Within the study of a defect in HSE06 (with r²SCAN+rVV10's lattice and size correction), O on N's site in Sr2(CN2)Cl2 in C2/m is found to have a HSE06 defect acceptor level above the VBM of 3.78 eV, a HSE06 trap depth of the deepest defect level, relative to the nearest band edge of 1.79 eV and an impurity donor depth below the bottom of the conduction band with the HSE06 hybrid functional of 1.79 eV.

H1 N1 Na1 O2 P1 in R-3, No. 148 was studied in DFT (r2SCAN), where its mean atomic volume equals 11.2 Å³ per atom.

the (210) Ba1 Mg1 Sn2 surface in Pnma, No. 62 was studied in DFT (r2SCAN), where its specific surface energy equals 0.47 J/m^2.

the (001) Ir1 Sr4 Zn3 surface in Pmm2, No. 25 was studied in RPBE, where its OH adsorption energy (RPBE) equals -1.62 eV, its DFT-RPBE adsorption energy E_ads of Cl equals -2.55 eV and its RPBE adsorption energy of Cl relative to that of OH equals -0.924 eV.

Rb1 Te2 Y1 in P63/mmc, No. 194 was studied in hybrid DFT (HSE06), where its calculated minimum vertical gap between the valence and conduction bands equals 2.91 eV and its calculated Eg (with SOC) equals 1.73 eV.

Pt1 Y2 Zn1 in P21/m, No. 11 was studied in DFT (r2SCAN), where its modulus of rigidity (G) equals 24 GPa and its Young's modulus (Y) equals 65 GPa.

the (010) Ba1 O48 Sr7 Ta16 surface in Cm, No. 8 was studied in DFT (r2SCAN), where its specific surface energy equals 1.13 J/m^2.

Ba1 Cl5 Sc1 in C2/c, No. 15 was studied in DFT (r2SCAN), where its D_calc equals 3.51 g/cm^3 and its cohesive energy (E_coh) equals 4.37 eV/atom.

Within r²SCAN+rVV10, Cu1 In1 Mg1 Te3 in I-42d, No. 122 is found to have a D_calc of 5.23 g/cm^3, an energy above the convex hull of competing phases of 17 meV per atom and a cohesive energy (E_coh) of 3.23 eV/atom.

Within r²SCAN+rVV10, Br9 Cs2 K1 Sb2 in P-3m1, No. 164 is found to have a ΔEf of -1.30 eV/atom.

the (112) Ag2 Bi2 Ca1 surface in P4/nmm, No. 129 was studied in r²SCAN+rVV10, where its E_vac − EF equals 4.19 eV.

Ag2W2O7 (silver ditungstate) in P-1, No. 2 was studied in DFT (r2SCAN), where its electronic part of the relative permittivity at the r²SCAN level equals 5.01.

Within DFT (r2SCAN), the (012) Ga1 Ge2 Li5 O8 surface in Pc, No. 7 is found to have a specific surface energy of 0.94 J/m^2.

Li1 O8 Sb3 in C2/c, No. 15 was studied in a fit to the RPA's screening (on r²SCAN's bands), where its reciprocal screening length equals 1.42 Å⁻¹.

Bi2O2Te (bismuth oxytelluride) in I4/mmm, No. 139 was studied in r²SCAN+rVV10, where its equilibrium crystal shape (ECS) elongation equals 1, its particle flatness (Wulff model) equals 1.069, its area fraction of the dominant facet family in the Wulff shape equals 30 %, its average surface energy of the equilibrium crystal shape equals 0.61 J/m^2, its E_f of a 5 nm nanoparticle equals -0.923 eV/atom and its sphericity (Wulff construction) equals 0.97.

Within DFT (r2SCAN), the (30-31) surface of ScAgIn in P-62m is found to have an E_vac − EF of 3.85 eV.